Compound; Space group; System; Functional; Remark; Result
LiAgMoO4; I-4; -; LDA; -; formation energy -1.86 eV atom⁻¹
LaIr; P63/mmc; -; r²SCAN; -; V/N 25.1 Å3/atom
Hf2GaSb3; P-4m2; -; PET-OMAD-S (machine-learned potential); without LO-TO splitting; top zone-centre optical mode 197 1/cm
KGaO2; P6_3/mmc; in the KScO2 lattice; r²SCAN; -; ε(0) 20.0
Ru2AuAl3; P4/mmm; -; PBEsol; -; "frequency of the lowest Γ-point optical mode (negative values denote imaginary frequencies) 77.49 1/cm; ρab (phonon-limited, 300 K) 6.112 μΩ-cm; c-axis ρe-ph at 300 K 8.396 μΩ-cm; electron mean free path at 300 K 27.17 nm"
ordered Ta0.5Nb2.5Si2; P4/m; -; optB88-vdW; -; "DOS near EF (about ±0.4 eV) 0.577 states/eV per atom; formation energy referenced to the P4/mbm phases of Nb3Si2 and Ta3Si2 -11.84 meV/atom"
ordered Hf0.5Zr0.5Zn; P4mm; -; PET-OMAD-S (machine-learned potential); -; "elastic stiffness constant C44 67.67 GPa; Poisson's ratio (Voigt–Reuss–Hill average) 0.293; longitudinal acoustic velocity (polycrystalline average) 4.104 km s⁻¹; isotropic aggregate VS 2.218 km s⁻¹; elastic-constant Debye temperature TD 282.1 K"
K2SCl6; Fm-3m; -; PBEsol; -; CBM effective mass 0.48 m₀
rock-salt TaC; -; (110) biaxial strain, ε∥ = +1.6%, ε⊥ = 0; rev-vdW-DF2; -; calculated band gap 0.00 eV
MgCuInS3; Cm; -; optPBE-vdW; -; CBM effective mass 0.15 m₀
VPt; P4/mmm; +2% uniaxial strain along [001]; optB88-vdW; without LO-TO splitting; top zone-centre optical mode 211 1/cm
CaCrMnP2; I-4m2; (100) plane strained biaxially by +1.5%; r²SCAN; "doubtful; without LO-TO splitting"; top zone-centre optical mode 380 1/cm
SrLiAs; P-6m2; -; HISS+SOC; -; elastic-constant Debye temperature TD 317.4 K
Li3SeO4F; P-43m; -; WC; doubtful; directionally averaged hole effective mass (harmonic mean) 2.794 m₀
CaSWO6; P3; -; rMS-RPBEl; -; V/N 14.5 Å3/atom
LaSn2Ge2; P-3m1; in the LaGa2Ge2 lattice; r2SCAN+SOC; -; DOS near EF (about ±0.2 eV) 0.556 states/eV per atom